Computed values

* Ag5Al (#123), at 6 GPa: r2SCAN+SOC theoretical band gap 0.00 eV
* ordered Zr0.5Ti2.5Sn (#139): HISS (remark: doubtful: the cell and its end members may not have kept one structure) energy relative to the composition-weighted average of Ti3Sn and Zr3Sn in their Pm-3m forms 30.12 meV atom⁻¹
* Ni2Ga2Sn (#164): HSE06 volume per atom 15.2 A^3/atom
* Pb3ZnSTeSe2 (#38): MS1 enthalpy of formation -0.39 eV atom⁻¹
* K3RbGe2As4 (Cm): AM05 (remark: doubtful) electron effective mass m* 0.98 m_0
* CsCdGaCl6 (#149): r2SCAN theoretical density 3.023 g cm⁻³, nearest-neighbor distance averaged over all atoms 2.534 Å, lattice parameter a 6.542 Å, cell parameter along the c axis 7.820 Å, average of the 6 shortest interatomic distances from the Cd site 2.630 Å
* ordered Pd4Te0.5S0.5 (#81), -1.6% biaxial strain in the (001) plane: CHGNet 0.3.0 (machine-learned potential) min. optical phonon freq. at Γ (imag. as negative) 33.55 cm^-1
* La6LuScO2 (Fm-3m): rMS-RPBEl volume per atom 27.1 A^3/atom
* Ta2W2CN3 (#6): HSE06 density of states within about 0.2 eV of the Fermi energy 0.207 states/eV per atom
* BaSrPdAg (Amm2): PBEsol volume per atom 29.7 A^3/atom
* WVC2 (#174): HSE03 volume per atom 10.4 A^3/atom
* Ti2PdAg (#225): PBEsol volume per atom 16.0 A^3/atom